First-principles data

* LiNa₂CuSe₂ in P-6m2, under biaxial strain of +0.5% in the (0001) plane: GGA-PBEsol strain energy Es 0.342 meV/atom, half-trace of the in-plane stress tensor (compression negative) 0.595 GPa
* Nb₂CuCo in P4/mmm: MACE-MPA-0 (machine-learned potential) shear modulus (VRH average) 47.63 GPa, VRH Young's modulus 130.0 GPa, Γ-point frequency of the computational cell's topmost phonon branch 189.2 cm⁻¹, Poisson's ratio from the Hill-averaged bulk and shear moduli 0.364, polycrystalline longitudinal elastic wave velocity vl 5.078 km/s, polycrystalline transverse sound velocity 2.345 km/s
* MnRhNiGe in F-43m, in the MnRhNiSn lattice: GGA-PBEsol mean NN distance 2.643 Å, average distance from the Ge site to its 8 nearest neighbors 2.643 Å
* Ga₄Sb₃Bi in Cm: LAK (remark: doubtful: it includes the strain energy of another functional's geometry) ΔHf -0.2 eV/atom
* ScTiO₃ in R-3c: r²SCAN calculated energy gap 0.0 eV
* InGa₂As₃ in P3m1, under biaxial strain of +1.6% in the (10-10) plane: vdW-DF-C09 volume per atom 26 Å³/atom
* InGaAl₂N₄ in I-4, under an applied pressure of 7.5 GPa: PET-OMAD-S (machine-learned potential) volume per atom 11 Å³/atom
* In4P3As in Cm: r2SCAN+D3(BJ) ΔHf -0.4 eV/atom
* SnSiO₄ in Pmmm, under an applied pressure of 20 GPa: GW (G0W0@PBE) calculated energy gap 4.9 eV
* AlB₃N₂P₂ in P3m1: r2SCAN+rVV10 volume per atom 12 Å³/atom
* SrHfO₂ in R3m: MACE-MPA-0 (machine-learned potential) lowest zone-center optical phonon frequency (negative if imaginary) 76.51 cm⁻¹
* Pb₂TiTaO₆ in P4/mmm: TPSS (remark: doubtful) net magnetic moment μ 0.1 μ_B/atom
* Ta₃Co₈Al in R3m: GGA-PBE unit cell dimension a 4.734 Å, c 23.21 Å, density ρ 11.52 g/cm^3, mean NN distance 2.481 Å, minimum first-shell coordination distance d_min of Co 2.349 Å, distance from Co to its farthest first-shell neighbor 2.389 Å
* VTaNb₂N₄ in P4/mmm: GGA-PBEsol net magnetic moment μ 0.1 μ_B/atom
* GeBi2Se2Te2 in I-4m2: GGA-PBE unit cell dimension a 6.045 Å, c 12.18 Å, density ρ 6.741 g/cm^3, mean NN distance 2.969 Å, minimum first-shell coordination distance d_min of Se 2.961 Å, distance from Se to its farthest first-shell neighbor 3.024 Å
* BaPb₂S₃ in P-3m1: GGA-PBEsol (remark: doubtful) one-third of the trace of the high-frequency dielectric tensor 9.596